With HSE06 with spin-orbit coupling where it matters, over all directions, we obtain for InGa2N3 in Cm, No. 8 an electron band mass of 0.17 m_e.

With HSE06 with spin-orbit coupling where it matters, over all directions, we obtain for MgGa2GeO6 in P2_1/c, No. 14 (carriers: electrons) an electron band mass of 0.33 m_e.

Calculations on BaSiS3 in P21/c with HSE06 with spin-orbit coupling where it matters, over all directions yield an electron band mass of 0.93 m_e.

Calculations on ordered Mg0.2Zn0.8Se in I-4, No. 82 with HSE06 with spin-orbit coupling where it matters, over all directions yield an electron band mass of 0.16 m_e.

With r2SCAN+rVV10, without spin-orbit coupling, over all directions, we obtain for Cd2TeSe in P-4m2 an electron band mass of 0.10 m_e.